Compound & Space group & Method & Result \\
\hline
ZnBeS$_{2}$ (zinc beryllium sulfide) & I$\bar{4}$2d, tetragonal & r2SCAN & computed V(dE_g/dV) 2.39 eV; dE_g/dP -27.4 meV per GPa; computed volume deformation potential of the minimum direct band gap 2.39 eV \\
R-phase BiFeO$_{3}$ & - & r²SCAN+U & computed V(dE_g/dV) 1.16 eV; dE_g/dP -10.8 meV per GPa; computed volume deformation potential of the minimum direct band gap 1.56 eV; relative increase in magnetic moments upon 1% volume expansion 0.17 % \\
CrHfSbO$_{6}$ & P$\bar{3}$1c, trigonal & r²SCAN+U & computed V(dE_g/dV) -1.37 eV; dE_g/dP 6.3 meV per GPa; computed volume deformation potential of the minimum direct band gap -1.39 eV; relative increase in magnetic moments upon 1% volume expansion 0.16 % \\
Cs$_{12}$Cu$_{5}$V$_{6}$O$_{24}$ (cesium copper vanadium oxide) & P$\bar{1}$, triclinic & r²SCAN+U & computed V(dE_g/dV) 0.48 eV; dE_g/dP -23.1 meV per GPa; computed volume deformation potential of the minimum direct band gap 0.47 eV \\